Simulation summary

* Al₂GaInN₄(112̄0) surface (#156), 4.9 Å slab: DFT-PBE surface energy 1.65 J m⁻²
* FeTaSe4 (Cm), sheet, 1 layer: PBE+D3(BJ) average distance from each atom to its closest neighbor 2.444 angstrom, thickness t measured between outermost atomic centres 3.378 angstrom, unit cell dimension a 3.385 angstrom, unit-cell edge length b 5.589 angstrom
* orthorhombic perovskite strontium zirconate(001) surface (#62), 8.7 Å slab: rigid-ion Morse (force field) surface energy 1.86 J m⁻²
* GeN₈Si₃Sn₂ (#6): DFT-r2SCAN average distance d_avg from Sn to the 4 nearest atoms 1.999 angstrom, average distance d_avg from Ge to the 4 nearest atoms 1.846 angstrom
* NbSe₈TaW₂ (#25), Bi(Se) defect (site 3 of 4), on 1 of 16 sublattice sites: r2SCAN+D3(BJ) D(E) averaged from about 0.4 eV below to about 0.4 eV above E_F 0.285 states/eV per atom
* Al₃In₃N₄P₂ (#156), neutral In(Al) defect (next to 3 N and 1 P), 36-site supercell, all Δμ = 0 relative to the elemental phases: DFT-r2SCAN formation energy 0.82 eV
* ordered Sn₀.₅Ge₀.₅ (#156), Mn(Sn) defect (site 3 of 4), on 1 of 16 sublattice sites: DFT-r2SCAN (remark: doubtful: the moment doesn't fit the electron count, so bands are partly filled on this k-mesh) net spin magnetic moment per cell 4.555 Bohr magnetons, largest on-site spin moment 4.030 Bohr magnetons
* rock-salt CdS (Fm-3m), Zn substituting for Cd, 1 in 16: DFT-PBEsol unit cell dimension a 5.393 angstrom, average of the 6 shortest interatomic distances from the doping site 2.625 angstrom, per-atom volume change ΔV/V_0 -0.669 %
* CoNiSi₂V₂ (#115), neutral Coᵢ defect, 24-site supercell, all Δμ = 0 relative to the elemental phases: SevenNet-0 (machine-learned potential) formation energy -0.62 eV
* FeNi₂Pt(110) surface (#47), 6.3 Å slab: DFT (LDA) magnetic moment 1.18 μB per atom
* FeRh, (110) film, about 10 Å thick, with Al for the outermost Fe: DFT-PBE magnetic moment 1.29 μB per atom
* beta-indium monoselenide, neutral V(In) defect, (0001) biaxial strain ε = +1.5%, 32-atom cell, In-rich limit: DFT (LDA) (remark: doubtful: it includes the strain energy of another functional's geometry) formation energy 2.75 eV
* ordered GeS₀.₅Se₀.₅ (#26), sheet, layer count 1: rev-vdW-DF2 CBM depth below vacuum 3.48 eV
* ordered Ga₀.₇₅Al₀.₂₅N (#215), Pb(Al) defect, on 1 of 4 sublattice sites: DFT-PBEsol (remark: doubtful: the moment doesn't fit the electron count, so bands are partly filled on this k-mesh) net spin magnetic moment per cell 0.594 Bohr magnetons, largest on-site spin moment 0.088 Bohr magnetons
* Ca₂O₆SnTi (#146): DFT-r2SCAN cell volume per atom 12.8 Å³/atom
* tungsten(110) surface (#229), 8.9 Å slab: PET-MAD-S 1.6 (machine-learned potential) surface energy 3.53 J m⁻²; vs experimental value: W (Im-3m): mean surface energy = 2.8 J/m² (crystal-vapor)